Within r²SCAN+rVV10, CsCuZrTeSe$_{2}$ (Cmcm, no. 63) is found to have a ΔH$_{f}$ of -1.20 eV atom⁻¹. Within DFT-PBE, SmTl (I4$_{1}$/amd, no. 141) is found to have a ΔH$_{f}$ of -0.31 eV atom⁻¹. Within DFT-HSE06, Cu2InAlS4 (I-42m) is found to have a ΔH$_{f}$ of -0.81 eV atom⁻¹. Ta2OsIrSi2 (Pmn21) was studied in DFT-PBE, where its ΔH$_{f}$ equals -0.68 eV atom⁻¹. Within DFT-r2SCAN, Mg$_{3}$Ag$_{8}$Ga$_{5}$ (Pm$\bar{3}$m, no. 221) is found to have a ΔH$_{f}$ of -0.05 eV atom⁻¹. Within DFT-r2SCAN, YCoSi$_{3}$ (Cmcm, no. 63) is found to have a ΔH$_{f}$ of -0.56 eV atom⁻¹. Within DFT-r2SCAN, Gd$_{2}$Rh$_{3}$Ir (R$\bar{3}$m, no. 166) is found to have a ΔH$_{f}$ of -0.76 eV atom⁻¹. Eu3Ga2 (C2/c) was studied in DFT-r2SCAN, where its ΔH$_{f}$ equals -0.47 eV atom⁻¹. Within DFT-r2SCAN, SrCa$_{2}$SnS$_{4}$ (Pmn2$_{1}$, no. 31) is found to have a ΔH$_{f}$ of -1.93 eV atom⁻¹. barium titanium selenide (BaTiSe$_{3}$) (P6$_{3}$mc, no. 186) was studied in DFT-r2SCAN, where its ΔH$_{f}$ equals -1.75 eV atom⁻¹. CoHf(BO$_{3}$)$_{2}$ (R$\bar{3}$, no. 148) was studied in r²SCAN+U, where its ΔH$_{f}$ equals -2.77 eV atom⁻¹. LuFe2Si2 (I4/mmm) was studied in DFT-r2SCAN, where its ΔH$_{f}$ equals -0.56 eV atom⁻¹. Within DFT-r2SCAN, LiNbB$_{4}$ (P6/mmm, no. 191) is found to have a ΔH$_{f}$ of -0.52 eV atom⁻¹. Within DFT-PBE, GeAs$_{2}$O$_{4}$F$_{2}$ (C2/c, no. 15) is found to have a ΔH$_{f}$ of -1.62 eV atom⁻¹. Within DFT-r2SCAN, Li$_{2}$PtPb (R3m, no. 160) is found to have a ΔH$_{f}$ of -0.45 eV atom⁻¹. Within DFT-PBEsol, trilithium niobate (Li$_{3}$NbO$_{4}$) (P6$_{3}$mc, no. 186) is found to have a ΔH$_{f}$ of -2.45 eV atom⁻¹. NaAuCO$_{3}$ (I4/mcm, no. 140) was studied in DFT-r2SCAN, where its ΔH$_{f}$ equals -1.26 eV atom⁻¹. K$_{2}$Ti$_{6}$O$_{12}$Se (C2/m, no. 12) was studied in r²SCAN+rVV10, where its ΔH$_{f}$ equals -3.08 eV atom⁻¹. YNiAlSi (Cmc2$_{1}$, no. 36) was studied in DFT-r2SCAN, where its ΔH$_{f}$ equals -0.72 eV atom⁻¹. Within DFT-r2SCAN, CaPb (P4/mmm, no. 123) is found to have a ΔH$_{f}$ of -0.66 eV atom⁻¹. Experiment gives CaPb (P4/mmm) a formation enthalpy of -119.7 kJ/mol. Within DFT-r2SCAN, HgMn(SCN)$_{4}$ (I$\bar{4}$, no. 82) is found to have a ΔH$_{f}$ of 0.05 eV atom⁻¹. Within DFT-r2SCAN, LuHf$_{2}$TaO$_{8}$ (Fmm2, no. 42) is found to have a ΔH$_{f}$ of -3.62 eV atom⁻¹. NbSeBr (C2/m, no. 12) was studied in DFT-r2SCAN, where its ΔH$_{f}$ equals -1.07 eV atom⁻¹. Y$_{3}$Mg$_{2}$CoSi$_{3}$ (Amm2, no. 38) was studied in DFT-r2SCAN, where its ΔH$_{f}$ equals -0.61 eV atom⁻¹.